First-principles data

| Formula | Space group | Functional | Result |
|---|---|---|---|
| ordered InAs0.25P0.25Sb0.5 | Cm | PET-OMat-S (machine-learned potential) | cell volume per atom 32.1 Å³ per atom |
| Rh2CuSi | Fm-3m | PET-OMAD-S (machine-learned potential) | formation energy from the elements -0.59 eV atom⁻¹ |